Simulation summary

PBEsol on rescaled r2SCAN geometries gives the W-C pair (W on Ru's site and interstitial C) in Ru (P63/mmc) (96-site supercell) (remark: not checked against measurements; may not be converged with the k-mesh; only an order of magnitude, with no vibrational entropy) a log10 of the equilibrium pairing constant (the pairs' concentration over the product of the lone atoms', all per host atom, in dilute solution at 100 °C) of 2.6 and a log10 of the equilibrium pairing constant (the pairs' concentration over the product of the lone atoms', all per host atom, in dilute solution at 400 °C) of 1.9.
RPBE on rescaled r2SCAN geometries gives the Ge-C pair (Ge on Si's site and C off-centre on a vacant Ni site) in NiSi (Pnma) (MnP type structure, 96-site supercell) (remark: not checked against measurements; may include binding to the vacancy beside C; only an order of magnitude, with no vibrational entropy) a log10 of the equilibrium pairing constant (the pairs' concentration over the product of the lone atoms', all per host atom, in dilute solution at 100 °C) of 2.6 and a log10 of the equilibrium pairing constant (the pairs' concentration over the product of the lone atoms', all per host atom, in dilute solution at 400 °C) of 1.8.